Calculated properties

With rev-vdW-DF2, we obtain for TiNbSi2 [Immm] (remark: doubtful: it includes the strain energy of another functional's geometry) an enthalpy of formation of -0.46 eV/atom.
Calculations on PbSi2Ge3 [Pmn21] with PET-OMAD-S (machine-learned potential) yield an enthalpy of formation of 0.15 eV/atom.
Calculations on cubic germanium monotelluride [Fm-3m] with PBEsol yield an enthalpy of formation of -0.09 eV/atom. Experimentally, GeTe (R3m) has a formation enthalpy of -7.8 kcal/mol (298 K).
With PET-OMat-S (machine-learned potential), we obtain for a sheet of HfVTe4 [P2/m] (thickness 1 layer) (remark: doubtful: it includes the strain energy of another functional's geometry) an enthalpy of formation of -0.55 eV/atom.
Calculations on Co3Cu2 [P-3m1] with PBEsol yield an enthalpy of formation of 0.03 eV/atom.
Calculations on ScCu3In2O6 [C2/m] with PBE (remark: doubtful: it includes the strain energy of another functional's geometry) yield an enthalpy of formation of -1.47 eV/atom.
Calculations on ZnCd2Mn3Te6 [P312] with r2SCAN (remark: not the ground state; doubtful: it includes the strain energy of another functional's geometry) yield an enthalpy of formation of -0.39 eV/atom.
With MACE-MPA-0 (machine-learned potential), we obtain for Ti3Ta3Al2C4 [P3m1] an enthalpy of formation of -0.75 eV/atom.
With LDA, we obtain for orthorhombic silver(I) sulfate [Fddd] (remark: doubtful: it includes the strain energy of another functional's geometry) an enthalpy of formation of -1.07 eV/atom. When Ag2SO4 (Fddd) is measured, the formation enthalpy is -170 kcal/mol, or -1.053 eV/atom (298 K).
With PET-OMAD-S (machine-learned potential), we obtain for MoReS4 [Pmma] (remark: doubtful: it includes the strain energy of another functional's geometry) an enthalpy of formation of -0.69 eV/atom.
Calculations on Lu2LaYB16 [Pm] with PBEsol yield an enthalpy of formation of -0.59 eV/atom.
Calculations on Ti2WVO8 [Cm] with PBE (remark: doubtful: it includes the strain energy of another functional's geometry) yield an enthalpy of formation of -2.58 eV/atom.